First-principles data

According to DFT-r2SCAN, the HgZn4S3Se2 (1 0 0) surface in Imm2 (film thickness 7.9 Å) has a calculated band gap of 1.85 eV.